First-principles data

r2SCAN gives a free-standing (110) slab, 1.17 nm thick, of Au (Fm-3m) (8 ML thick) a density of states at the Fermi level of 0.286 states/(eV atom).
PBEsol on rescaled r2SCAN geometries gives a free-standing (111) slab, 0.67 nm thick, of Ir (Fm-3m) (3-atomic-layer slab, ordered Cl adsorption on the top side at a coverage of 7.8 × 10¹⁴ atoms/cm²) a density of states at the Fermi energy per conductor atom of 1.16 states/(eV atom).
PBEsol gives a free-standing 0.93 nm diameter [111] nanowire of Pt (Fm-3m) (31 atoms per repeat) a density of states at the Fermi level of 2.62 states/(eV atom).
r2SCAN on PBEsol geometries predicts that randomly distributed Si_Ti substitutional defects in Ti (P6_3/mmc) (3.1 for every 100 atomic sites of the perfect crystal) has a density of states at the Fermi level of 0.84 states/(eV atom).
RPBE on rescaled r2SCAN geometries gives a free-standing 1.48 nm diameter [110] nanowire of CuAl2 (I4/mcm) (102 atoms per repeat, as Al68Cu34) a density of states at the Fermi level of 0.472 states/(eV atom).
PBEsol predicts that C atoms dispersed at random in the lattice interstices of Cu (Fm-3m) (5.8 for every 100 atomic sites of the perfect crystal) has a density of states at the Fermi level of 0.32 states/(eV atom).
PBEsol + non-self-consistent spin-orbit coupling on rescaled r2SCAN geometries gives a free-standing (111) slab, 0.78 nm thick, of Ru-Al compound RuAl (Pm-3m) (9-atomic-layer slab with two Al-terminated surfaces) a density of states at the Fermi level of 0.554 states/(eV atom).
PBEsol gives antisite disorder in NiSi2 (Fm-3m) (long-range order parameter 0.89, where 1 is ordered and 0 random) a density of states at the Fermi level of 0.27 states/(eV atom) and an energy per atom relative to the perfect crystal of 0.052 eV/atom.
PBEsol on rescaled r2SCAN geometries predicts that a free-standing (111) slab, 4.95 nm thick, of Al-Sc compound Al3Sc (Pm-3m) (21 ML thick) has a density of states at the Fermi level of 0.330 states/(eV atom).
PBEsol predicts that disorder due to antisite defects in cobalt silicide (CoSi) (P2_13) (long-range order parameter 0.50, where 1 is ordered and 0 random, begun with parallel moments) (remark: the lattice partly rebuilt itself on relaxing; a cell changed shape, which a film might not allow; not fully relaxed) has a density of states at the Fermi level of 0.56 states/(eV atom) and an energy per atom relative to the perfect crystal of 0.314 eV/atom.
r2SCAN predicts that a free-standing (10-10) slab, 0.84 nm thick, of molybdenum phosphide (MoP) (P-6m2) (asymmetric slab of 6 atomic layers, P-terminated top surface) has a density of states at the Fermi level of 0.778 states/(eV atom).
r2SCAN on PBEsol geometries predicts that N lattice sites left vacant at random in tantalum nitride (Ta2N) (P-3m1) (defect-to-lattice-site ratio 3.0:100, corresponding to 9% of the nitrogen positions) has a density of states at the Fermi level of 0.43 states/(eV atom).